{"compound": "α-Al₂O₃", "space_group": "R3̄c", "system": "chlorine substituting for oxygen neighboring chlorine substituting for oxygen, charge +1, spin 1/2, about C1 symmetry, nucleus: O with 4 Al at 1.84 to 1.97 Å, 2.6 Å from the atom with the most spin", "method": "HSE06", "remark": "this charge is never the stable one", "isotropic ¹⁷O hyperfine constant A_iso [MHz]": -130, "electron–nuclear dipolar coupling constant T for ¹⁷O (A∥ = A_iso + 2T) [MHz]": -12.3, "nuclear quadrupole coupling constant of ¹⁷O [MHz]": 2.13, "EFG asymmetry parameter η": 0.47, "net spin within the atom's Voronoi cell [electrons]": 0.099, "s-projected spin magnetization within the atom's PAW sphere [electrons]": 0.014}
{"compound": "HfO2", "space_group": "Pca21", "system": "Zr on Hf's site next to interstitial O, charge +1, spin 1/2, about C1 symmetry, nucleus: O with 3 Hf at 2.12 to 2.21 Å and 1 Zr at 2.30 Å, 2.55 Å from the atom with the most spin", "method": "PBEsol on HSE06 geometries", "remark": "this charge is never the stable one; the electron may be partly the host's own", "isotropic ¹⁷O hyperfine constant A_iso [MHz]": -3.42, "electron–nuclear dipolar coupling constant T for ¹⁷O (A∥ = A_iso + 2T) [MHz]": -3.52, "nuclear quadrupole coupling constant of ¹⁷O [MHz]": -1.14, "net spin within the atom's Voronoi cell [electrons]": 0.020}
{"compound": "monoclinic ZrO₂", "system": "niobium substituting for zirconium neighboring nitrogen substituting for oxygen, charge +1, spin 1/2, on the O site with 3 Zr at a mean 2.09 Å, about C1 symmetry, nucleus: O with 3 Zr at 2.19 to 2.28 Å and 1 Nb at 2.23 Å, 2.85 Å from the atom with the most spin", "method": "HSE06", "remark": "this charge is never the stable one", "isotropic ¹⁷O hyperfine constant A_iso [MHz]": -8.80, "electron–nuclear dipolar coupling constant T for ¹⁷O (A∥ = A_iso + 2T) [MHz]": -3.95, "nuclear quadrupole coupling constant of ¹⁷O [MHz]": -1.78, "EFG asymmetry parameter η": 0.48, "net spin within the atom's Voronoi cell [electrons]": 0.023, "s-projected spin magnetization within the atom's PAW sphere [electrons]": 0.001}
{"compound": "HfZrO4", "space_group": "Pc", "system": "Ti on Hf's site next to interstitial H, polar orthorhombic phase, Hf and Zr in alternate (001) planes, charge 0, spin 1/2, about C1 symmetry, nucleus: O with 1 Ti at 2.08 Å, 2 Zr at 2.13 to 2.24 Å and 1 Hf at 2.21 Å, 2.08 Å from the atom with the most spin", "method": "DD-PBE0 on HSE06 geometries", "isotropic ¹⁷O hyperfine constant A_iso [MHz]": 2.66, "electron–nuclear dipolar coupling constant T for ¹⁷O (A∥ = A_iso + 2T) [MHz]": -2.34, "nuclear quadrupole coupling constant of ¹⁷O [MHz]": -0.88, "net spin within the atom's Voronoi cell [electrons]": 0.017}
{"compound": "cassiterite (SnO₂)", "system": "calcium substituting for tin, charge 0, spin 1, about C2v symmetry, nucleus: O with 2 Sn at 2.13 to 2.14 Å and 1 Ca at 2.38 Å, with the most spin, mean of 2 alike", "method": "r2SCAN on HSE06 geometries", "remark": "in a test radical the isotropic part was over 25% off the all-electron value", "isotropic ¹⁷O hyperfine constant A_iso [MHz]": -46.1, "electron–nuclear dipolar coupling constant T for ¹⁷O (A∥ = A_iso + 2T) [MHz]": -57.9}